Computed values

At the DFT-r2SCAN level, the Ba3CO3Cl4(011) surface (space group Pnma) (top layer 2 Cl, then Ba, from the bulk band edges) shows a conduction band minimum below the vacuum level of 1.37 eV.
According to DFT-HSE06, the Mg2BaSe3(010) surface (space group Immm) (top layer Mg2BaSe3, then Mg2BaSe3, from the bulk band edges) has a conduction band minimum below the vacuum level of 2.86 eV.
At the r2SCAN with HSE06 band edges level, In_Sn in SnIn2O5 (space group Cmcm) shows a free-to-bound emission linewidth at 300 K (electron capture in charge state 0) of 0.60 eV.
According to r2SCAN+U, V_Li^{0} in Fe2LiKCs4F12 (space group R-3m) (under lithium-rich conditions) has a formation enthalpy of 6.00 eV.
At the DFT-HSE06 level, the (010) surface of BaMg2(BO3)2 (space group P-1) (ending in O over O and MgB, from the bulk band edges) shows a conduction band minimum below the vacuum level of 1.25 eV.
According to DFT-r2SCAN, the γ-copper molybdate(010) surface (space group P-1) (top layer O, then MoO, Cu, O, O and O) has a Cu magnetic moment (topmost sites, within atomic spheres) of 0.65 Bohr magnetons.
According to DFT-HSE06, a C_O-Ta_Zr pair in monoclinic zirconia (remark: the host may rearrange around C_O–Ta_Zr(+7); C_O–Ta_Zr(+7) may not be converged) has a metastable (+7/+6) CTL above the VBM of 2.81 eV and a metastable (+7/+6) CTL below the CBM of 2.40 eV.
At the r2SCAN+rVV10 with HSE06 band edges level, C_P in SrPTe3 (space group P21/c) shows a (0/-1) CTL above the VBM of 0.53 eV and a (0/-1) CTL below the CBM of 1.32 eV.